an SnS-type monolayer of SnTe, at -2% biaxial strain, in a form with no polar shift, on the polar form's lattice by r²SCAN+rVV10 (remark: not checked against measurements) -> relative energy (polar phase set to zero) 1.39 meV per 4-atom cell
the gas-phase dissociative ionization e⁻ + AuMe(PMe3) → Au(PMe3) + CH3⁺ + 2 e⁻ by B2GP-PLYP-D3(BJ)//ωB97X-D3(BJ) (remark: not checked against measurements) -> thermodynamic energy threshold E_thr at 0 K 13.03 eV
aqueous-phase hydrolysis of the Si–O linkage in Si(OSiH3)2(CH3)-OSiH3, a cluster mimicking a low-dielectric-constant organosilicate, with the assistance of NH3, 3 further explicit waters, etchant at 1 mol/L, associative path by LC-ωPBE-D3(BJ)/SMD//B3LYP-D4 (remark: this method missed its lab check) -> Gibbs energy of activation at 25 °C taken as the largest increase from the reactants or any preceding minimum 76.7 kJ/mol, per-bond log10 TST rate (rate in s⁻¹) for 1 M etchant at T = 25 °C -0.7
isolated neutral Al–Zn atom pair, lowest electronic state found, spin-unrestricted by scalar-relativistic r²SCAN -> expectation value of the total spin-squared operator S² at r = 1.1 Å 3.75, expectation value of the total spin-squared operator S² at r = 1.2 Å 3.75, expectation value of the total spin-squared operator S² at r = 1.3 Å 3.76, expectation value of the total spin-squared operator S² at r = 1.4 Å 3.76, expectation value of the total spin-squared operator S² at r = 1.5 Å 3.76, expectation value of the total spin-squared operator S² at r = 1.6 Å 0.76
a-InGaZnO4 (low density, 5.24 g/cc), In atom (bonded to 4 O; to 5 O without the defect; 3.34 Å from the defect) at interstitial H (charge -1; as a hydroxyl; nearest metals Zn at 2.5 Å, In at 2.7 Å, Zn at 2.7 Å, Ga at 3.0 Å and Zn at 3.2 Å) by r²SCAN (remark: such values missed their lab check, which had only other elements; a learned potential made the glass; metals trap two of the electrons, and in HSE06 such forms are almost never as stable as charge +1; includes a lasting rearrangement of the glass) -> ¹¹⁵In nuclear quadrupole coupling constant (C_Q) 262 MHz, asymmetry ηQ of the quadrupole coupling tensor 0.65
polar orthorhombic (Pca21) ZrO2 with Ca on 3.12% of the cation sites and compensating vacancies on 1.56% of the O sites, (111) film at -1% biaxial strain, one quasi-random Zr31CaO63 cell, uniform polarization reversal through the tetragonal structure by PBEsol (remark: the same calculation in r2SCAN+rVV10 missed its lab check; real films switch at far lower fields) -> theoretical intrinsic coercivity from the steepest slope of the polarization-reversal path, forward 7.6 MV/cm, intrinsic Ec from the steepest slope of the path (backward) 6.1 MV/cm
cubic nickel monoaluminide (NiAl) [No. 221], S bound to the Ni vacancy, S next to 8 Al and 6 Ni by r²SCAN -> closest S-Al contact 2.54 Å, closest S-Ni contact 2.94 Å, d(S–V_Ni) with the vacancy at the nearest ideal Ni site 0.00 Å
gaseous GeF3I, name: trifluoroiodogermane by binary-encounter-Bethe (BEB) theory on Hartree-Fock orbitals with an ωB97M-V threshold (remark: not checked against measurements) -> kiz (Maxwellian, Te = 2 eV) 1.8e-16 m³/s, kiz (Maxwellian, Te = 3 eV) 1.6e-15 m³/s, kiz (Maxwellian, Te = 5 eV) 1.1e-14 m³/s, kiz (Maxwellian, Te = 10 eV) 5.9e-14 m³/s
amorphous In-Zn oxide (In:Zn = 1:3), O atom (neighbours Zn at 2.08 Å (which has 5 O), Zn at 2.09 Å (5 O), In at 2.10 Å (5 O), In at 2.12 Å (5 O)), defect-free, quenched sample 2 by r²SCAN (remark: not checked against measurements; a learned potential made the glass) -> initial-state ΔBE(O 1s) vs. the O mean in the defect-free film -0.34 eV
short-circuited Zr(0001)/wurtzite Al0.67Sc0.33N(0001)/Zr(0001) capacitor, 8 cation planes thick, ordered alloy with zigzag chains of the rarer cation, hcp Zr strained to fit the film, single domain by r²SCAN+rVV10 (remark: not checked against measurements) -> algebraically smaller principal strain of the electrode made commensurate with the film (compression negative) 0.6 %, maximum in-plane principal strain applied to the electrode to match the film (positive for tension) 1.1 %
solid Al2(C4H7O3)2(Me)4 (C4H7O3 has SMILES COC(=O)C(C)[O-]), molecular crystal, space group P21/c, 2 formula units per primitive cell, hypothetical packing copied from the Ga analogue by rev-vdW-DF2 -> D_calc 1.298 g cm⁻³, lattice parameter along the unique axis 8.125 Å, frequency of the lowest optical mode at the Γ point 29 cm⁻¹
the product complex of the gas-phase oxygen transfer WO2Cl2 + CO → WOCl2 + CO2, singlet by ωB97X-D3(BJ) -> d(W–O) for the bond broken by the reaction 2.02 Å, MBO of the W–O bond that breaks in the reaction 0.80, r(C–O) for the bond made in the reaction 1.30 Å, bond order (Mayer) of the C–O bond formed on going from reactants to products 1.04